We ran HSE06 ΔSCF on r2SCAN+rVV10 geometries on a surface Hf atom (bonded to 5 O, and to O of the adsorbate; 0.8 Å below the adsorbate-free surface's top heavy atom) beside reacted O3 (split into O2 (on Hf) and O (on Hf and O)) on bare monoclinic-phase HfO₂ (001) substrate (coverage 0.95 per nm²) (remark: its lab check passed, but had no case like this; the surface is metastable, as it has a lower form; its calibration, in a metal, may not carry over; other products may be lower; less sure for a transition metal in a compound) and found that its EB(Hf 4f7/2) (adsorbate-free surface E_vac = 0, calibrated to one experimental line) is 22.08 eV.